Within r²SCAN, Pt2PdBaSi2 in P-3m1 is found to have a n(Si 3p) per atom summed over filled states of 3.0 and a mean energy of the filled silicon 3p states measured from the Fermi level of -4.01 eV. AcB3H12 in Fm-3c was studied in r²SCAN, where its n(Ac 6d) per atom summed over filled states equals 1.3, its actinium 6d band centre (filled states only, valence band top at zero) equals -1.96 eV, its n(Ac 5f) per atom summed over filled states equals 0.4, its actinium 5f band centre (filled states only, valence band top at zero) equals -1.06 eV, its n(B 2p) per atom summed over filled states equals 2.7 and its boron 2p band centre (filled states only, valence band top at zero) equals -0.78 eV. Within r²SCAN, NbTa4Ti5 in C2/m is found to have a n(Ti 3d) per atom summed over filled states of 2.9, a mean energy of the filled titanium 3d states measured from the Fermi level of -1.15 eV, a n(Ta 5d) per atom summed over filled states of 4.1, a mean energy of the filled tantalum 5d states measured from the Fermi level of -1.65 eV, a n(Nb 4d) per atom summed over filled states of 4.5 and a mean energy of the filled niobium 4d states measured from the Fermi level of -1.69 eV. Ga2Ir2La3 in Pbcm was studied in r²SCAN, where its n(La 5d) per atom summed over filled states equals 2.1, its mean energy of the filled lanthanum 5d states measured from the Fermi level equals -2.31 eV, its n(La 4f) per atom summed over filled states equals 0.2, its mean energy of the filled lanthanum 4f states measured from the Fermi level equals -1.75 eV, its n(Ir 5d) per atom summed over filled states equals 8.0 and its mean energy of the filled iridium 5d states measured from the Fermi level equals -2.58 eV. Y3Pd12In in P4/mmm was studied in r²SCAN, where its n(In 5p) per atom summed over filled states equals 1.8 and its mean energy of the filled indium 5p states measured from the Fermi level equals -3.67 eV. Within r²SCAN, CrMn6Co5 in Cmmm is found to have a n(Cr 3d) per atom summed over filled states of 5.0, a mean energy of the filled chromium 3d states measured from the Fermi level of -2.53 eV, a n(Mn 3d) per atom summed over filled states of 5.8, a mean energy of the filled manganese 3d states measured from the Fermi level of -2.14 eV, a n(Co 3d) per atom summed over filled states of 7.9 and a mean energy of the filled cobalt 3d states measured from the Fermi level of -1.76 eV. Within r²SCAN, Ti3SiN in Cmcm is found to have a n(Ti 3d) per atom summed over filled states of 2.9, a mean energy of the filled titanium 3d states measured from the Fermi level of -2.13 eV, a n(Si 3p) per atom summed over filled states of 3.1, a mean energy of the filled silicon 3p states measured from the Fermi level of -3.17 eV, a n(N 2p) per atom summed over filled states of 4.1 and a mean energy of the filled nitrogen 2p states measured from the Fermi level of -5.23 eV. Re2Lu5O12 in C2/m was studied in r²SCAN, where its n(O 2p) per atom summed over filled states equals 4.9 and its oxygen 2p band centre (filled states only, valence band top at zero) equals -4.58 eV.